orthorhombic Ga3BP4 (#38); PBEsol; formation energy -0.25 eV/atom
tetragonal CaNi2Sb2 (#129); PET-OMat-S (machine-learned potential); formation energy -0.51 eV/atom
tetragonal KLaZrSnO6 (#113); r²SCAN; formation energy -2.96 eV/atom
trigonal Ni3Pd6Sn2Bi (#156); SevenNet-l3i5 (machine-learned potential); formation energy -0.23 eV/atom
LaIrFeB2 (I-4m2); r²SCAN; formation energy -0.49 eV/atom
trigonal TeS2 (#164); r²SCAN (remark: doubtful: it includes the strain energy of another functional's geometry); formation energy 0.07 eV/atom
ZnTa2O6 (P42/mnm); BEEF-vdW; formation energy -2.57 eV/atom
orthorhombic ScHTeSe (#36); rev-vdW-DF2; formation energy -0.83 eV/atom
MoW2Se3Te3 (P3m1); SevenNet-l3i5 (machine-learned potential) (remark: doubtful: it includes the strain energy of another functional's geometry); formation energy -0.26 eV/atom
orthorhombic Cd2GeSe4 (#40); LDA (remark: doubtful: it includes the strain energy of another functional's geometry); formation energy -0.29 eV/atom
monoclinic MgHgTe2 (#15); r²SCAN; formation energy -0.56 eV/atom
monoclinic KAsH4 (#5); RPA@r2SCAN (remark: doubtful: it includes the strain energy of another functional's geometry); formation energy 0.04 eV/atom